r²SCAN + spin-orbit coupling gives Cu3 Ni1 Se4 in I-42m a MAE density of 0.050 MJ/m³ and a MAE of 0.050 meV per magnetic atom. r²SCAN + spin-orbit coupling gives Br4 Li2 Mn1 in Cmmm a MAE density of 0.029 MJ/m³ and a MAE of 0.030 meV per magnetic atom. r²SCAN + spin-orbit coupling gives In1 Ti6 Zn1 in P4/mmm a MAE density of -0.012 MJ/m³ and a MAE of -0.0025 meV per magnetic atom. r²SCAN + spin-orbit coupling gives B2 Fe5 Hf2 W1 in P4/mbm a MAE density of 0.079 MJ/m³ and a MAE of 0.057 meV per magnetic atom.